Computed values

Q: What does r²SCAN+U give for Rb<sub>2</sub>FeTiO<sub>4</sub> (rubidium iron titanium oxide) [I-4, #82]?
A: The cell volume per atom is 17 A^3/atom.

Task: estimate the r²SCAN result for Si<sub>4</sub>B<sub>3</sub>O<sub>11</sub>N [P-6, #174].
Answer: incompressibility 42 GPa

Task: estimate the r²SCAN result for Hf3CN [Fddd].
Answer: cell volume per atom 14 A^3/atom

Q: What does PBEsol+U give for monoclinic manganese(II) metavanadate?
A: The high-frequency dielectric constant is 6.51, the lowest Γ-point optical vibrational wavenumber is 127 1/cm, the highest Γ-point phonon frequency including LO–TO splitting is 923 1/cm, the static birefringence is 2.00 and the lowest polar phonon frequency is 127 1/cm.

Q: What does a thermal average over PBEsol's bands (fitted to HSE06's) give for moly disulfide [P6<sub>3</sub>/mmc, #194]?
A: The valence-band conductivity effective mass based on HSE06 bands is 0.649 m_0.

Q: What does r²SCAN+U give for Zn<sub>5</sub>Be<sub>4</sub>Fe<sub>3</sub>Si<sub>6</sub>O<sub>24</sub> [P1, #1]?
A: The cell volume per atom is 10 A^3/atom.

Task: estimate the r²SCANh result for LiZn<sub>2</sub>Ga<sub>5</sub>P<sub>8</sub>H<sub>4</sub> [I-4m2, #119].
Answer: cell volume per atom 17 A^3/atom

Q: What does r²SCAN give for CuBS2 [Pna21]?
A: The cell volume per atom is 14 A^3/atom.